the relaxation of a second structure type (r2SCAN) gives Y2GeO in I-42d a theoretical change of the functional's gap to the α-NaFeO2-type form of -0.46 eV and a change of volume to the α-NaFeO2-type form of -9.4 %.
the relaxation of a second structure type (r2SCAN+rVV10) predicts that CsScO₂ (cesium scandium oxide) in #122 has a theoretical change of the functional's gap to the α-NaFeO2-type form of -1.80 eV and a change of volume to the α-NaFeO2-type form of -21.5 %.